Within DFT-PBEsol, TiFeCoAl (P4/nmm, No. 129) is found to have a total magnetic moment per atom of 0.0 μ_B/atom.

Within DFT (r2SCAN), K3AsO4 (Pnma) is found to have a heat of formation of -1.9 eV atom⁻¹. Experiment gives K3AsO4 (phase not stated) a formation enthalpy of -1668.8 kJ/mol (298 K).

Ti2O2F (I4/mmm, No. 139) was studied in DFT (r2SCAN), where its total magnetic moment per atom equals 0.0 μ_B/atom.

Within DFT (r2SCAN), Na2Te4O11 (Imm2) is found to have a calculated E_g^dir of 1.03 eV.

Rh2FeGa (Fm-3m, No. 225) was studied in DFT-PBE, where its total magnetic moment per atom equals 1.1 μ_B/atom.

Within BEEF-vdW, SrPr4Pt5 (Cmcm, No. 63) (remark: 4f moments left out) is found to have a total magnetic moment per atom of 0.0 μ_B/atom.

Ag2GaBSe4 (Pc) was studied in r2SCAN+rVV10, where its total magnetic moment per atom equals 0.0 μ_B/atom.

alpha-LaC2 was studied in r2SCAN, quasi-harmonic to first order, where its r2SCAN-calculated average linear thermal expansivity at T = 300 K equals 9.7 ppm/K, its average linear thermal expansion coefficient from 300 to 1000 K calculated with r2SCAN equals 10.7 ppm/K and its Grüneisen γ (300 K, r²SCAN) equals 1.39.

Li3PdH3 (P4/mmm, No. 123) was studied in phonons alone in PBEsol, at 300 K, where its electron MFP at 300 K equals 30.7 nm.

Within r2SCAN+rVV10, Bi2PoTe2 (R-3m, No. 166) is found to have a total magnetic moment per atom of 0.0 μ_B/atom.

Within DFT (r2SCAN), Pd2Sb (I4/mmm, No. 139) is found to have a density ρ of 10.34 g/cm^3, an E_hull (compound itself excluded from the hull) of 82 meV/atom, a cohesive energy E_c of 3.95 eV atom⁻¹ and an electronic density of states at the Fermi level N(E_F) of 0.49 per eV per atom. As measured, Pd2Sb (naldrettite, Cmc21) has a density of 10.694 g/cm³ (calculated from X-ray cell).

Ca2GaAlSi2 (P-6m2, No. 187) was studied in r2SCAN+rVV10, where its V/N equals 22 Å3/atom.

Within DFT (r2SCAN), CuF2 (P21/c) is found to have a V/N of 11 Å3/atom.

LuBO3 (P6322, No. 182) was studied in hybrid DFT (HSE06), where its calculated E_g^dir equals 7.21 eV.

L21 Co2FeSi was studied in DFT (r2SCAN), where its total magnetic moment per atom equals 1.5 μ_B/atom. Experiment gives it a saturation moment per atom of 1.49 μB.

Within DFT-PBEsol, Ni3Pd3Si2P (P-62m, No. 189) is found to have a ρ_ph(300 K) along the most conductive axis of 10.08 uOhm cm, a ρ_max/ρ_min over crystal directions of 1.79, a phonon contribution to the electrical resistivity at 77 K (Ziman formula) of 1.97 uOhm cm, a phonon-limited TCR at 300 K of 0.36 % per K, a Drude relaxation time at 300 K of 27.2 fs and a Drude plasma frequency ω_p from PBEsol of 3.90 eV.